Computed values

| Crystal | Symmetry | Method | Mixing energy relative to Mg3Nd and Cd3Nd in the Fm-3m structure [meV/atom] | Poisson's ratio from the Hill-averaged bulk and shear moduli | Longitudinal sound velocity v_l (polycrystalline) [km/s] | v_t (polycrystal) [km/s] | Debye temperature from elastic constants [K] |
|---|---|---|---|---|---|---|---|
| Mg2CdNd | Fm-3m, no. 225 | HSE12 | -8.190 | 0.386 | 5.160 | 2.221 | 253.2 |